DFT results

- cubic LaAlO3(110)/rhombohedral Sb2Te3(0001) interface: r2SCAN+rVV10 with HSE06 band edges band offset VBM(film) − VBM(substrate) -2.73 eV, band offset CBM(film) − CBM(substrate) 1.93 eV
- zircon-type HfSiO4(100)/tetragonal Bi2O2Se(101) interface: r2SCAN+rVV10 with HSE06 band edges band offset VBM(film) − VBM(substrate) -4.41 eV, band offset CBM(film) − CBM(substrate) 1.94 eV
- rhombohedral Sb2Te3(0001)/cubic SrF2(111) interface: r2SCAN+rVV10 with HSE06 band edges band offset VBM(film) − VBM(substrate) 4.70 eV, band offset CBM(film) − CBM(substrate) -4.16 eV
- orthorhombic As2O5(110)/rhombohedral ZnTiO3(0001) interface, fit 2: r2SCAN+rVV10 with HSE06 band edges band offset VBM(film) − VBM(substrate) -0.227 eV, band offset CBM(film) − CBM(substrate) -1.20 eV